{"compound": "LaBi3O4I4", "space_group": "Amm2", "system": "(010) surface", "method": "HSE06, with the vacuum from r2SCAN+rVV10", "ionisation energy by HSE06 [eV]": 6.12, "electron affinity by HSE06 [eV]": 3.62}
{"compound": "BeCr", "space_group": "Pm3̄m", "system": "non-spin-polarized", "method": "PBE", "energy of formation [eV/atom]": 0.24}
{"compound": "Ir₃Th", "space_group": "Pm3̄m", "method": "PBE", "net moment [μB/atom]": 0.00}
{"compound": "Sn₃Pt₂RuSc₃ (112̄1) surface", "space_group": "P6̄2m", "method": "RPBE", "adsorption energy of C by RPBE [eV]": 2.50}
{"compound": "Ca in a 6 nm thick Ga₁₉In₁₇N₃₆ layer", "method": "HSE06 with charge correction, with the valence edge from PBE+U shifted to HSE06", "level above the valence edge [eV]": 0.5151}
{"compound": "lithium tetrahydroberyllate (Li₂BeH₄)", "space_group": "Fd3̄m", "method": "r2SCAN+rVV10", "energy of formation [eV/atom]": -0.29}
{"compound": "F|Ge1Si1|CN at +3% strain with 25×10¹² holes per cm²", "method": "Quantum ESPRESSO (PBE, charged gate)", "Stark shift of the gap [meV]": 22, "capacitance-equivalent thickness [nm]": 1.75}
{"compound": "rock-salt rubidium iodide", "lab value": "formation enthalpy = -334 kJ/mol (cubic, 298 K)", "method": "r2SCAN+rVV10", "energy of formation [eV/atom]": -1.71}